DFT results

Task: estimate the HSEsol result for the NbNi2 (001) surface (I4/mmm, no. 139) (t_film = 11.7 Å).
Answer: near-Fermi-level density of states (DOS, window half-width ≈ 0.2 eV) 0.393 states/eV per atom